DFT results

compound & space group & system & method & remark & surface energy σ [J/m²] \\
\hline
monoclinic NaOH & P2$_1$/m & (0 1 0) face, film 5.1 angstroms in thickness & r²SCAN & - & 0.58 \\
Si2CGe & R3m & (11-20) surface, 8.5 Å film & r²SCAN & doubtful: it includes the strain energy of another functional's geometry & 0.50 \\
monoclinic HfTiO$_4$ & C2/m & (0 0 1) face, film 6.5 angstroms in thickness & PET-OMat-S (machine-learned potential) & - & 1.09 \\
LiOsO3 & R-3c & (11-20) surface, 5.1 Å film & GGA-PBE & doubtful: it includes the strain energy of another functional's geometry & 1.19 \\
Cd2Hg2ZnTe5 & R3m & (11-20) surface, 6.9 Å film & GGA-PBE & - & 0.17 \\
monoclinic Sc$_3$In$_2$N$_5$ & C2/m & (1 0 0) face, film 9.2 angstroms in thickness & DFT-LDA & doubtful: it includes the strain energy of another functional's geometry & 2.58 \\
orthorhombic AlB$_2$P$_3$ & Cmc2$_1$ & (1 1 0) face, film 5.2 angstroms in thickness & r²SCAN+D4 & doubtful: it includes the strain energy of another functional's geometry & 1.43 \\
clinoenstatite-type MgGeO$_3$ & - & (0 0 1) face, film 10.3 angstroms in thickness & r²SCAN & doubtful: it includes the strain energy of another functional's geometry & 1.43 \\